First-principles data

According to r²SCAN+rVV10, ordered Cs0.5Rb1.5O [Pn-3m] has an energy separation ΔE to the next valence band of 0.00 eV. According to r²SCAN+rVV10, C9H13N3O [P-1] has an energy separation ΔE to the next valence band of 0.05 eV. At the r²SCAN+rVV10 level, SrK6Br8 [Fm-3m] shows an energy separation ΔE to the next valence band of 0.00 eV. At the r²SCAN level, PdMg2O4 [Cmmm] shows an energy separation ΔE to the next valence band of 0.40 eV. According to r²SCAN, Li3Ge3P7 [P2_1/m] has an energy separation ΔE to the next valence band of 0.10 eV. At the r²SCAN level, double perovskite YSr2SbO6 shows an energy separation ΔE to the next valence band of 0.00 eV. According to r²SCAN+rVV10, C15H13F2NO4 [P-1] has an energy separation ΔE to the next valence band of 0.31 eV. At the r²SCAN+rVV10 level, CPO2NF2 [I-4] shows an energy separation ΔE to the next valence band of 0.05 eV.